Calculated properties

Compound, Case, Functional, Remark, Result
zinc blende Si0.5Ge0.5, "silicon self-interstitial (Si_i), an ordered alloy, charge +1, spin 1/2, about C1 symmetry, nucleus: Si with 5 Ge at 2.37 to 2.69 Å, 4.88 Å from the atom with the most spin", PBEsol on HSE06 geometries, this charge is never the stable one; sensitive to the k-mesh, integrated spin magnetization in the atom's Voronoi volume 0.030 electrons
a-InZnO (In:Zn = 1:3), "Zn atom (bonded to 4 O at 1.91 to 2.07 Å), defect-free, quenched sample 1", r²SCAN with semicore states, such values missed their lab check; a learned potential made the glass, ⁶⁷Zn quadrupole coupling constant (C_Q) 17.6 MHz
SiMe2(NMe2)2 adsorbed on a free monolayer of WSe2, "coverage 0.66 per nm², intact", RPBE-D3//r²SCAN+rVV10, not checked against measurements, binding energy to the surface (negative if bound) -0.64 eV
clean TiN(100), "reaction MoCl5 → MoCl4* + Cl* at a full inhibitor layer of acetylacetone (enol) (bound by Hacac → C5H7O2* + ½ H2; 3.4 per nm²), 1.78 nm² cell, gas at 10 Pa", transition-state theory on r²SCAN+rVV10, "not checked against measurements; a product has no bond to the surface, and might desorb; each molecule is taken to wait as the bound ion; with estimated vibrations", log10 of the back-reaction rate constant in s⁻¹ at 400 °C 7.1